Computed values

We ran r²SCAN+rVV10 on initially bare m-HfO2(-111) after adsorption of 10.7 HBr/nm² (lateral cell area of 1.31 nm²) (remark: a rebuilt layer, which a real surface needn't reach; from a provisional projection) and found that its mean Br-Hf ICOHP for added Br bonded to 1 Hf is -3.10 eV and its ICOBI_avg (Br–Hf) for added Br with 1 Br–Hf bonds is 0.53.